With transition-state theory on optB88-vdW//r²SCAN+rVV10, we obtain for the reaction O-[C4H12NSi]* + Ti(NMe2)4 → O-Ti(NMe2)3* + [C4H12NSi]NMe2* (Ti(NMe2)4 = tetrakis(dimethylamido)titanium) at a full inhibitor layer of bis(dimethylamino)dimethylsilane (bound by SiMe2(NMe2)2 + H* → SiC4H12N* + C2H7N; 2.0 per nm²), less one molecule per cell, on a-TiO<sub>2</sub> slab with 4.1 surface OH per nm² (supercell area 1.46 nm², p<sub>gas</sub> = 10 Pa) (remark: not checked against measurements; from a constrained structure, not a true saddle; one patch of a glass that a learned potential made; the true top may be higher; with estimated vibrations) a log10 of the forward rate constant from the adsorbed state (s⁻¹) at 250 °C of -5.6.
Calculations on the reaction Mo(cht)(CO)3 → Mo(cht)(CO)2* + CO (Mo(cht)(CO)3 = tricarbonyl(cycloheptatriene)molybdenum) at a full inhibitor layer of bis(dimethylamino)dimethylsilane (bound by SiMe2(NMe2)2 + H* → SiC4H12N* + C2H7N; 2.1 per nm²) on a-SiO<sub>2</sub> slab with 4.1 surface OH per nm² (supercell area 1.45 nm², p<sub>gas</sub> = 10 Pa) with transition-state theory on HSE06-D3(BJ)//r²SCAN+rVV10 (remark: not checked against measurements; an unconfirmed saddle; one patch of a glass that a learned potential made; other bonds change too; the slab has a lower form; with estimated vibrations) yield a log10 of the forward rate constant from the adsorbed state (s⁻¹) at 250 °C of -10.2.
With transition-state theory on optB88-vdW//r²SCAN+rVV10, we obtain for the reaction HfCl4 → HfCl3* + Cl* at a full inhibitor layer of diethyl disulfide (bound by Et2S2 → 2 C2H5S*; 2.7 per nm²) on bare W(110) surface (supercell area 1.48 nm², p<sub>gas</sub> = 10 Pa) (remark: not checked against measurements; from a constrained structure, not a true saddle; the inhibitors move aside, over an unknown barrier; the top may be a constrained point on the way into the layer; with estimated vibrations) a log10 of the forward rate constant from the adsorbed state (s⁻¹) at 250 °C of 7.9.
With transition-state theory on HSE06-D3(BJ)//r²SCAN+rVV10, we obtain for the reaction O-[C4H12NSi]* + WF6 → O-WF5* + [C4H12NSi]F at a full inhibitor layer of bis(dimethylamino)dimethylsilane (bound by SiMe2(NMe2)2 + H* → SiC4H12N* + C2H7N; 1.8 per nm²) on a-Al<sub>2</sub>O<sub>3</sub> slab with 7.2 surface OH per nm² (supercell area 1.11 nm², p<sub>gas</sub> = 10 Pa) (remark: not checked against measurements; an unconfirmed saddle; one patch of a glass that a learned potential made; the slab has a lower form; with estimated vibrations) a log10 of the forward rate constant from the adsorbed state (s⁻¹) at 400 °C of 0.9.
With transition-state theory on optB88-vdW//r²SCAN+rVV10, we obtain for the reaction F* + Hf(NMe2)4 → NMe2* + HfF(NMe2)3 (Hf(NMe2)4 = tetrakis(dimethylamido)hafnium) on amorphous Si3N4 with 4.3 F and 4.3 NH per nm² (1.16 nm² cell, gas at 10 Pa) (remark: r2SCAN+rVV10 missed its lab check on sticking probabilities; its edge-sharing tetrahedra may be unusually reactive; one patch of a glass that a learned potential made; the slab has a lower form; with estimated vibrations) a log10 of the forward rate constant from the adsorbed state (s⁻¹) at 250 °C of 3.2.
With transition-state theory on rev-vdW-DF2//r²SCAN+rVV10, we obtain for the reaction [I]* + HfCp(NMe2)3 → NMe2* + [I]Hf(C5H5)(NMe2)2 (HfCp(NMe2)3 = (cyclopentadienyl)tris(dimethylamido)hafnium) at a full inhibitor layer of iodoethane (bound by EtI → C2H4* + I* + ½ H2; 2.5 per nm²) on bare Ru(0001) (1.57 nm² cell, gas at 10 Pa) (remark: not checked against measurements; from a constrained structure, not a true saddle; with estimated vibrations) a log10 of the forward rate constant from the adsorbed state (s⁻¹) at 250 °C of -14.0.
With transition-state theory on rev-vdW-DF2//r²SCAN+rVV10, we obtain for the reaction [C4H10O3P]* + Mo(PhEt)2 → [C4H10O3P]Mo(PhEt)* + PhEt (Mo(PhEt)2 = bis(ethylbenzene)molybdenum) at a full inhibitor layer of butylphosphonic acid (bound by BuPO3H2 → PC4H10O3* + ½ H2; 5.6 per nm²) on bare TiN(100) (1.78 nm² cell, gas at 10 Pa) (remark: not checked against measurements; from a constrained structure, not a true saddle; with estimated vibrations) a log10 of the forward rate constant from the adsorbed state (s⁻¹) at 250 °C of -71.8.
Calculations on the reaction PH2(tBu) → PH(tBu)* + H* (PH2(tBu) = (tert-butyl)phosphine) on a-HfO<sub>2</sub> slab with 6.7 surface OH per nm² (supercell area 1.19 nm², p<sub>gas</sub> = 10 Pa) with transition-state theory on optB88-vdW//r²SCAN+rVV10 (remark: r2SCAN+rVV10 missed its lab check on sticking probabilities; from a constrained structure, not a true saddle; one patch of a glass that a learned potential made; with estimated vibrations) yield a log10 of the forward rate constant from the adsorbed state (s⁻¹) at 250 °C of -6.8.
Calculations on the reaction MoO2Br2 → MoO2Br* + Br* on hydroxylated ZrO<sub>2</sub>(-111) in the monoclinic phase, with 4.5 bridging OH/nm² (supercell area 1.33 nm², p<sub>gas</sub> = 10 Pa) with transition-state theory on rev-vdW-DF2//r²SCAN+rVV10 (remark: this method missed its lab check on sticking probabilities; an approximate top, which may be no true saddle; an unconfirmed saddle; includes a rearrangement of the surface; the adsorbed molecule has a nearly broken bond; with estimated vibrations) yield a log10 of the forward rate constant from the adsorbed state (s⁻¹) at 250 °C of 11.7.
Calculations on the reaction MoCp2H2 → MoH(C5H5)2* + H* (opening one of the surface's Si-Si bonds; MoCp2H2 = bis(cyclopentadienyl)dihydridomolybdenum) on Si(100)-(2×1):H with one H per dimer atom (supercell area 1.18 nm², p<sub>gas</sub> = 10 Pa) with transition-state theory on rev-vdW-DF2//r²SCAN+rVV10 (remark: this method missed its lab check on sticking probabilities) yield a log10 of the forward rate constant from the adsorbed state (s⁻¹) at 250 °C of -1.0.
With transition-state theory on optB88-vdW//r²SCAN+rVV10, we obtain for the reaction Mo(PhEt)2 → Mo(PhEt)* + PhEt* (Mo(PhEt)2 = bis(ethylbenzene)molybdenum) at a full inhibitor layer of 3-hexyne (bound by hexyne → C6H9* + ½ H2; 3.3 per nm²) on bare Mo(110) (1.54 nm² cell, gas at 10 Pa) (remark: not checked against measurements; a surface atom is drawn up, over an unknown barrier; from a constrained structure, not a true saddle; its electronic state is in doubt; the inhibitors move aside, over an unknown barrier; with estimated vibrations) a log10 of the forward rate constant from the adsorbed state (s⁻¹) at 250 °C of -69.8.
Calculations on the reaction [C2F3O2]* + HfCl4 → Cl* + [C2F3O2]HfCl3* at a full inhibitor layer of CF3COOH (bound by CF3COOH → C2O2F3* + ½ H2; 6.1 per nm²), less one molecule per cell, on bare Cu(111) surface (supercell area 1.48 nm², p<sub>gas</sub> = 10 Pa) with transition-state theory on optB88-vdW//r²SCAN+rVV10 (remark: not checked against measurements; from a constrained structure, not a true saddle; the top may be a constrained point on the way into the layer; with estimated vibrations) yield a log10 of the forward rate constant from the adsorbed state (s⁻¹) at 250 °C of 8.3.